{"compound": "WSSe/WSSe bilayer whose lower layer has its Se side up and upper layer its Se side down (S-W-Se then Se-W-S from the bottom), sliding from AbA BcB to AbA CaC", "system": "layers pressed together at 1 GPa, registry given from bottom to top, anions as capital letters", "method": "optB86b-vdW", "remark": "the same calculation in r2SCAN+rVV10 missed its lab check; sensitive to the choice of valence shells", "FK-model width of a shear domain boundary [nm]": 3.71}
{"compound": "MoSSe/MoSSe bilayer whose lower layer has its Se side up and upper layer its Se side down (S-Mo-Se then Se-Mo-S from the bottom), sliding from AbA BcB to AbA CaC", "system": "layers pressed together at 8 GPa, registry given from bottom to top, anions as capital letters", "method": "DFT-LDA", "remark": "the same calculation in r2SCAN+rVV10 missed its lab check", "FK-model width of a shear domain boundary [nm]": 1.86}